Simulation summary

intermediate in the aqueous cleavage of the Ge-H bond of Ge(GeH3)2F-H (a cluster model of germanium) by HF2⁻, 3 further explicit waters, etchant at 1 mol/L, associative path; at this point: adduct by B3LYP-D4/C-PCM -> Ge-H bond distance (bond to the leaving group) 1.536 Å
gaseous GeH2(NH2), name: amidodihydridogermanium by ωB97X-D3(BJ) -> Ge(center)–H(ligand) distance 1.547 Å, d(Ge–N) 1.841 Å, H–Ge–H interatomic angle 111 degrees, θ(H–Ge–N) 106 degrees
gaseous GeH(OH)2, name: hydridodihydroxogermanium by ωB97X-D3(BJ) -> Ge(center)–H(ligand) distance 1.561 Å, shortest center-to-ligand Ge-O distance 1.774 Å, center-to-ligand d<sub>max</sub>(Ge–O) 1.790 Å, smallest angle subtended at germanium by its hydrogen and oxygen neighbours 105 degrees, ∠(H–Ge–O)_max 111 degrees, O–Ge–O interatomic angle 103 degrees
gaseous GeH3(SiH3) by PBE0-D3(BJ) -> Ge-L bond length (L bound through H) 1.529 Å, Ge-L bond length (L bound through Si) 2.370 Å, q(Ge) of the central atom, IAO 0.19 e, QTAIM charge on the central Ge 0.84 e